| compound | system | theory | remark | result |
|---|---|---|---|---|
| clean ruthenium (0001) surface | bis(cyclopentadienyl)cobalt adsorbed, 1.01 nm² cell | r²SCAN+rVV10 | - | adsorption-induced change in cell dipole moment, positive with the positive end outward 0.74 e Å; Δφ on adsorption -1.34 eV; zero-point correction to the adsorption energy, ΔE_ZPE -0.07 eV; harmonic-limit adsorption entropy at 250 °C, 1 bar -170 J/(mol K) |
| α-cristobalite SiO₂(101) slab terminated with OCH₃ at 4.9 groups/nm² | (dimethylamino)trimethylsilane adsorbed, 1.63 nm² cell | r²SCAN+rVV10 | a lower, reacted state exists | adsorption-induced change in cell dipole moment, positive with the positive end outward -0.18 e Å; zero-point correction to the adsorption energy, ΔE_ZPE 0.04 eV; harmonic-limit adsorption entropy at 250 °C, 1 bar -181 J/(mol K) |